[r²SCAN+SOC] monoclinic KSrCuH4 (P2_1/m, no. 11): VB spin splitting = 0.00 meV, valence-band spin-splitting coefficient α = 0.00 eV Å, conduction-band spin splitting = 0.00 meV, spin-splitting parameter α of the conduction band = 0.00 eV Å
[r²SCAN+SOC] orthorhombic NaAlOS (Pmc2_1, no. 26): VB spin splitting = 0.00 meV, conduction-band spin splitting = 0.00 meV
[r²SCAN+SOC] monoclinic Ba7B4Se13 (C2/c, no. 15): VB spin splitting = 0.00 meV, valence-band spin-splitting coefficient α = 0.00 eV Å, conduction-band spin splitting = 0.00 meV, spin-splitting parameter α of the conduction band = 0.00 eV Å
[r²SCAN+SOC] RbMgVO4 (F-43m): VB spin splitting = 0.00 meV, conduction-band spin splitting = 0.00 meV
[r²SCAN+SOC] orthorhombic BeAl2O4 (Pnma, no. 62): VB spin splitting = 0.00 meV, valence-band spin-splitting coefficient α = 0.00 eV Å, conduction-band spin splitting = 0.00 meV, spin-splitting parameter α of the conduction band = 0.00 eV Å
[r²SCAN+SOC] scheelite-type NaLaMo2O8 (I-4, no. 82): VB spin splitting = 0.00 meV, conduction-band spin splitting = 0.00 meV
[r²SCAN+SOC] tetragonal Ca3Ti2O7 (I4/mmm, no. 139): VB spin splitting = 0.00 meV, valence-band spin-splitting coefficient α = 0.00 eV Å, conduction-band spin splitting = 0.00 meV, spin-splitting parameter α of the conduction band = 0.00 eV Å
[r²SCAN+SOC] monoclinic C16H15FN2Pd (C2/c, no. 15): VB spin splitting = 0.00 meV, valence-band spin-splitting coefficient α = 0.00 eV Å, conduction-band spin splitting = 0.00 meV, spin-splitting parameter α of the conduction band = 0.00 eV Å
[r²SCAN+SOC] monoclinic FePSe (P2_1/c, no. 14): VB spin splitting = 0.00 meV, valence-band spin-splitting coefficient α = 0.00 eV Å, conduction-band spin splitting = 0.00 meV, spin-splitting parameter α of the conduction band = 0.00 eV Å
[r²SCAN+SOC] rorisite (CaClF) (P4/nmm): VB spin splitting = 0.00 meV, valence-band spin-splitting coefficient α = 0.00 eV Å, conduction-band spin splitting = 0.00 meV, spin-splitting parameter α of the conduction band = 0.00 eV Å
[r²SCAN+SOC] SrGeF (R-3m): VB spin splitting = 0.00 meV, valence-band spin-splitting coefficient α = 0.00 eV Å, conduction-band spin splitting = 0.00 meV, spin-splitting parameter α of the conduction band = 0.00 eV Å
[r²SCAN+SOC] cubic Ca6SnO8 (Fm-3m, no. 225): VB spin splitting = 0.00 meV, valence-band spin-splitting coefficient α = 0.00 eV Å, conduction-band spin splitting = 0.00 meV, spin-splitting parameter α of the conduction band = 0.00 eV Å